Computed values

According to r2SCAN on r2SCAN+rVV10 geometries, reacted InCl3 (split into ClIn (on Ru) and 2 × Cl (on Ru)) on bare Ru(0001) surface (coverage 0.99 per nm²) (remark: other products may be lower) has a work function with the adsorbate of 5.47 eV.
At the r²SCAN level, a substitutional Ge impurity at the Ti site in ordered PbZr$_{0.5}$Ti$_{0.5}$O$_{3}$ (space group R3m) (remark: this charge state isn't settled) shows a Bader charge of the Ge atom (defect charge -2) of 1.41 e.
According to HISS + one-dimensional multiphonon theory with HSE06 coupling, Ag on Hf's site in monoclinic HfO2 (space group P21/c) (net spin 1 μB at charge 0 and 0 μB at charge -1) (remark: one charge is never the lowest (negative U); the host also self-traps holes; from an extrapolated curve; other routes probably dominate; such values missed their lab check badly, and real capture can be far faster) has a direct multiphonon capture cross-section at 300 K (hole capture at charge -1) of 9.5e-15 cm².
According to r2SCAN+rVV10, the short-circuited Mo(110)/Pca2_1-Hf$_{0.5}$Zr$_{0.5}$O$_{2}$(001)/Mo(110) heterostructure (8 cation planes thick, ordered alloy, bcc Mo strained to fit the film, abrupt single-domain model, polarization counted from cubic fluorite, polarized from bottom to top, with one O vacancy between cation planes 5 and 6 from the bottom, on a site that is threefold in the bulk, one per 79 Å², neutral cell, planes counted from the interface that the polarization points away from) (remark: not checked against measurements; the defect is spread over several sites) has a density of states at the Fermi level in cation plane 1 of 0.12 per eV per cation, a density of states at the Fermi level in cation plane 2 of 0.0089 per eV per cation, a density of states at the Fermi level in cation plane 3 of 0.00063 per eV per cation, a density of states at the Fermi level in cation plane 4 of 0.00010 per eV per cation, a density of states at the Fermi level in cation plane 5 of 0.00019 per eV per cation and a density of states at the Fermi level in cation plane 6 of 0.0015 per eV per cation.
According to HSE, a-HfO$_{2}$/a-InGaZn$_{4}$O$_{7}$ interface with a nearby oxygen vacancy (6.6 Å into the amorphous InGaZn4O7 from interface 2, at a site bonded to 1 Ga + 1 In + 2 Zn, Fermi level at the VBM of amorphous InGaZn4O7, against O2 molecules) (remark: one site in one model; a lower structure may be missing; not checked against measurements) has a formation energy (charge +2) of -1.22 eV.
At the r²SCAN level, La3TiSb5 (space group P63/mcm) (r2SCAN structure) (remark: without dispersion, so weakly bound layers or chains may lie too far apart) shows a product ρλ of resistivity and mean free path (constant mean free path, along a) of 58.2 ×10⁻¹⁶ Ω m², a product ρλ of resistivity and mean free path (constant mean free path, along c) of 19.0 ×10⁻¹⁶ Ω m² and a product ρλ of resistivity and mean free path (constant mean free path, from the conductivity's mean over directions) of 34.5 ×10⁻¹⁶ Ω m².
At the LAK on r2SCAN geometries level, an In atom (bonded to 6 O; 3.83 Å from the defect) at an O vacancy holding one H (charge +1; as H on metal; the missing O was bonded to 1 In, 1 Ga and 2 Zn; nearest metals Ga at 2.0 Å, Zn at 2.2 Å, Zn at 2.4 Å, In at 3.0 Å and Ga at 3.1 Å) in a-InGaZnO$_{4}$ (remark: such values missed their lab check, which had only other elements; a learned potential made the glass) shows a quadrupole coupling C_Q of ¹¹⁵In of 160 MHz.
According to optB88-vdW//rev-vdW-DF2, CH$_{3}$C(CH$_{3}$)N(ads) → CH$_{3}$C(CH$_{2}$)N(ads) + H(ads) on hexagonal MoSi$_{2}$(10$\bar{1}$1) (Si termination) (remark: the same calculation in rev-vdW-DF2 missed its lab check) has an activation barrier from the adsorbed reactant of 1.20 eV.
At the r2SCAN-D4//ωB97X-D3(BJ) level, the NH$_{2}$⁻ + MoF$_{4}$ fragmentation channel in DEA to gaseous MoF$_{4}$(NH$_{2}$) (remark: not checked against measurements) shows a thermochemical threshold energy at 0 K of 2.61 eV.
According to r²SCAN, an O atom (neighbours Ga at 1.86 Å (which has 4 O), In at 2.12 Å (5 O), In at 2.13 Å (5 O); 2.89 Å from the defect) at an O vacancy (charge +1; the missing O was bonded to 2 In and 2 Zn; nearest metals Zn at 1.8 Å, In at 2.2 Å, In at 2.5 Å, Zn at 2.6 Å and Ga at 3.3 Å) in amorphous In-Ga-Zn-O (In:Ga:Zn = 1:1:2) (remark: not checked against measurements; a learned potential made the glass; this form is never the stable one in HSE06) has an isotropic ¹⁷O hyperfine coupling of -82.0 MHz, a principal ¹⁷O hyperfine value (smallest in size) of -69.0 MHz, a principal ¹⁷O hyperfine value (middle in size) of -70.0 MHz and a principal ¹⁷O hyperfine value (largest in size) of -107 MHz.
According to a mean-field microkinetic model on RPBE//rev-vdW-DF2 (worse than guessing on published processes), thermal ALD of NiSi on Ni/Si-terminated NiSi(111) from NiCp2, then SiH4 (doses: 10 Pa for 2 s then 100 Pa for 10 s, with 5 s purges) (remark: this model missed its lab check; the model has no sink for the precursor's carbon, so any that stays limits growth; no growth of NiSi; that may be false, as this functional puts deposition too far uphill) has a net Ni growth per cycle (100 °C) of 0.00 atoms/nm², a net Si growth per cycle (100 °C) of 0.00 atoms/nm², a net Ni growth per cycle (400 °C) of 0.00 atoms/nm² and a net Si growth per cycle (400 °C) of 0.00 atoms/nm².
According to r2SCAN+rVV10 on rev-vdW-DF2 geometries, an ordered monolayer of the aminosilane C15H35NSi (O-H* + R-SiMe2(NMe2) → O-SiMe2R* + HNMe2, R = undecyl) on OH-terminated α-quartz SiO$_{2}$(0001) with 9.7 geminal OH groups per nm² (remark: not checked against measurements; a small difference, which magnifies errors) has a reaction energy per added molecule (on going from 1.95 to 2.44 per nm², negative if favourable) of -0.8 eV and a reaction energy per added molecule (on going from 2.44 to 3.25 per nm², negative if favourable) of -0.1 eV.
At the HSE06 (relaxed in HSE06) level, a water interstitial (H2O or 2 OH) in amorphous In-Ga-Zn oxide of atomic ratio In:Ga:Zn = 1:3:2 (at a site beside a void where it rests at charge 0 as two hydroxyls, with O bonded to Zn at 1.94 Å, In at 2.14 Å, Zn at 2.39 Å, and O bonded to Zn at 2.04 Å, In at 2.18 Å, In at 2.42 Å, Fermi level at the conduction band minimum, against water vapour) (remark: a learned potential made the glass; not checked against measurements, and a related check on crystals missed; without dispersion; one site in one model) shows a formation energy (charge 0) of -0.77 eV.
According to r2SCAN+rVV10, a polar o-phase (Pca21) ZrO$_{2}$ (011) film with 8 layers of metal ions and vacuum on both sides (polar axis c, with 3 HF taken up on each face per 38 Å² cell) (remark: not checked against measurements) has an energy of the crystal that it was cut from relative to the bulk monoclinic (P21/c) phase of 34.8 meV per cation.
According to RPBE//rev-vdW-DF2, Al(CH$_{3}$) on IrAl(110) with mixed Al/Ir termination (1.02 nm² cell) (remark: not checked against measurements) has a mean formation energy per adsorbate (8.8 per nm², against Al(s), CH4(g) and H2(g)) of -0.07 eV and a mean formation energy per adsorbate (9.8 per nm², against Al(s), CH4(g) and H2(g)) of 0.21 eV.
At the HSE06 ΔSCF on r2SCAN+rVV10 geometries level, an F atom (bonded to C; one of 6 alike) of intact adsorbed hexafluorobutadiene on bare Si(100), with buckled dimers (p(2×2)) (coverage 0.85 per nm²) (remark: its lab check passed, but had no case like this) shows a core-level F 1s binding energy (from the vacuum level of the adsorbate-free surface, calibrated to one measured line) of 691.06 eV.
According to r2SCAN+rVV10, tricarbonyl(trimethylenemethane)ruthenium adsorbed on a full inhibitor layer of butylamine (bound by BuNH2 → C4H10N* + ½ H2; 6.1 per nm²), less one molecule per cell, on pristine Cu(111) (1.48 nm² cell) has a shortest distance from the molecule's O to an inhibitor's H of 2.66 Å, a height of the precursor's Ru above the undisturbed layer's top heavy atom of 2.0 Å and a net Bader charge of the adsorbed molecule of -0.01 e.
According to r2SCAN+SOC, α-Ta$_{2}$C (space group P$\bar{3}$m1) (r2SCAN structure) has a mean Fermi velocity of 5.56 ×10⁵ m/s.
At the HSE06 on r2SCAN+rVV10 geometries level, Ga-doped wurtzite Al$_{0.75}$Sc$_{0.25}$N with Ga on 8.33% of cation sites (stress-free, one quasi-random Al32Sc12Ga4N48 cell, uniform polarization reversal through the layered hexagonal structure) (remark: not checked against measurements) shows a switching barrier of 138.5 meV per formula unit.
At the r2SCAN+rVV10 on rescaled PBEsol geometries level, adsorbed F* on the (110) facet of Mo (space group Im$\bar{3}$m) (unreconstructed, with the step along [1-11], on the vicinal (5 4 -1) surface with terraces 11.5 Å wide, one F per 8.1 Å of step, with F in the terrace's middle, bonded to 2 Mo of the terrace) (remark: not checked against measurements) shows an energy relative to its best terrace site of 0.09 eV.
According to RPBE, a cluster of 5 Al atoms on TiN(111) where the next N layer is replaced in full by NH (lowest form found, unreacted with the surface) (remark: the same calculation in r2SCAN+rVV10 missed its lab check; an idealized termination) has a binding energy per atom against isolated adatoms (positive if bound) of -0.14 eV, an energy to detach one atom as an isolated adatom of -0.27 eV, an energy per atom relative to the bulk metal of 0.47 eV, a binding energy per atom against free atoms (positive if bound) of 2.69 eV and an energy to split into adsorbed clusters of 3 and 2 atoms of 0.12 eV.
At the r²SCAN level, an O atom (bonded to 3 Ga; to 4 Ga without the defect; 3.00 Å from the defect) at an O vacancy (charge 0; the missing O was bonded to 3 Ga; nearest metals Ga at 1.6 Å, Ga at 1.6 Å, Ga at 3.0 Å, Ga at 3.1 Å and Ga at 3.8 Å) in a-Ga$_{2}$O$_{3}$ (remark: such values missed their lab check; a learned potential made the glass) shows a quadrupole coupling C_Q of ¹⁷O of 5.24 MHz and a field-gradient asymmetry η of 0.41.
According to r2SCAN+rVV10, AlBr$_{3}$ adsorbed on the hydroxylated α-Al$_{2}$O$_{3}$ (0001) surface (15.3 bridging OH nm⁻²) (coverage 0.73 per nm², intact) (remark: not checked against measurements; counts from the monomer, though the vapour can be largely dimers) has an adsorption energy (negative if bound) of -2.98 eV.
According to B2GP-PLYP-D3(BJ)//ωB97X-D3(BJ), the gas-phase dissociation MnCp2 → MnCp + Cp (remark: not checked against measurements; a ground state's spin is unsure) has a bond dissociation energy at 0 K of 2.78 eV.
According to rev-vdW-DF2, splitting of chemisorbed CHNH into adsorbed CNH and a hydrogen adatom on Si-terminated Mo$_{3}$Si(110) (remark: this method missed its lab check) has an activation barrier from the adsorbed reactant of 1.08 eV.
At the GGA-PBEsol level, monoclinic (P21/c) ZrO2 with Ti on 6.25% of the cation sites (clamped to the polar phase's (001) plane at 0% biaxial strain, in its own lowest orientation, one quasi-random Zr30Ti2O64 cell) (remark: not checked against measurements) shows a theoretical band gap (counting any defect levels) of 3.08 eV.
At the r²SCAN level, B on C's site next to interstitial O in 4H-SiC (space group P63mc) (in its lowest form at each charge) (remark: one charge would lose its carrier to a band; not checked against measurements) shows a transition level above valence band (+2/+1) of -0.18 eV, a pressure coefficient of the transition level's height above the valence band (+2/+1) of 3 meV/GPa and a pressure coefficient of the transition level's depth below the conduction band (+2/+1) of 0 meV/GPa.
According to r²SCAN, Pca2₁ Hf$_{0.5}$Zr$_{0.5}$O$_{2}$ with 6.25% Al on cation sites, compensated by vacancies on 1.56% of O sites (stress-free, one quasi-random Hf15Zr15Al2O63 cell, uniform polarization reversal through the tetragonal structure) (remark: not checked against measurements; the tetragonal structure is distorted) has a switching barrier of 45.8 meV per formula unit, an energy of the reversed state relative to the start, with the dopants left in place of 35.7 meV per formula unit and a spontaneous polarization (half the charge switched along c) of 40.6 μC/cm².
At the HSE06 on r2SCAN geometries level, an In atom (bonded to 5 O; 3.88 Å from the defect) at an O vacancy holding two H (charge +2; as one H on metal and a hydroxyl; the missing O was bonded to 3 In and 1 Zn; nearest metals In at 2.0 Å, Zn at 2.1 Å, In at 2.3 Å, In at 2.7 Å and Ga at 3.1 Å) in amorphous In-Ga-Zn oxide (In:Ga:Zn = 4:2:3) (remark: such values missed their lab check, which had only other elements; a learned potential made the glass) shows a quadrupole coupling C_Q of ¹¹⁵In of -249 MHz.
According to r²SCAN, Se solute atom at an N lattice site near the I1 SF on (0001) of GaN (space group P6$_{3}$mc) (charge +1) has a Bader charge of Se (on the site nearest the fault plane) of -0.92 e, a distance from Se to its nearest atom (on the site nearest the fault plane) of 2.316 Å, a Bader charge of Se (far from the fault) of -0.93 e and a distance from Se to its nearest atom (far from the fault) of 2.317 Å.
At the harmonic transition-state theory on r2SCAN+rVV10//rev-vdW-DF2 level, the reaction Al(CH3CH(CH2)CH3)2(Me-amd)* → Al(CH3CH(CH2)CH3)(Me-amd)* + CH3CH(CH2)CH3* on Al-terminated RuAl(100) (Me-amd: N,N'-dimethylacetamidinate) (remark: the same calculation in rev-vdW-DF2 missed its lab check on barriers) shows a log10 of the forward rate constant in s⁻¹ (200 °C) of 7.0, a log10 of the forward rate constant in s⁻¹ (300 °C) of 8.2, a log10 of the forward rate constant in s⁻¹ (400 °C) of 9.0, a log10 of the backward rate constant in s⁻¹ (300 °C, per site at unit coverages) of 8.7 and a log10 of the reaction probability per collision from the gas (300 °C) of 0.0.
At the r²SCAN level, Al_Pt-V_Pt pair in PtAl (space group P2$_{1}$3) (remark: this method missed its lab check on diffusion in compounds) shows an effective formation energy (stoichiometric crystal at 300 °C) of 3.88 eV.